aqueous equilibrium [MoO2(C2O4)(OH)(H2O)]⁻ ⇌ [MoO3(C2O4)]²⁻ + H2O + H⁺, ligand, in any protonation state: oxalate by LC-ωPBE-D3(BJ)/SMD//B3LYP-D4 with no outer waters and a literature proton hydration energy (remark: the same calculation in ωB97M-V/SMD missed its lab check; the method's mean absolute error on like measurements is 4.1 log units) → pK_a at 25 °C 5.3
dissociation step [Cr(OH)(H2O)4]⁺ = [Cr(OH)2(H2O)3] + H⁺ (aqueous) by r2SCAN-D4/SMD//B3LYP-D4 with no outer waters and a literature proton hydration energy (remark: the same calculation in ωB97M-V/SMD missed its lab check; the method's mean absolute error on like measurements is 4.0 log units) → pK_a at 25 °C 10.5
acid dissociation [Ge(H2PO4)(OH)3(H2O)] ⇌ [Ge(HPO4)(OH)3]⁻ + H2O + H⁺ in aqueous solution, ligand, in any protonation state: phosphate by r2SCAN-D4/SMD//B3LYP-D4 with no outer waters and a literature proton hydration energy (remark: the same calculation in ωB97M-V/SMD missed its lab check; the method's mean absolute error on like measurements is 4.0 log units) → pK_a at 25 °C -0.3
ionization of the monoanion [TaOF3(OH)(H2O)]⁻ to the dianion [TaOF3(OH)2]²⁻ and H⁺ in aqueous media by r2SCAN-D4/SMD//B3LYP-D4 with 12 explicit outer waters (remark: the same calculation in ωB97M-V/SMD missed its lab check; the method's mean absolute error on like measurements is 2.6 log units) → pK_a at 25 °C 7.3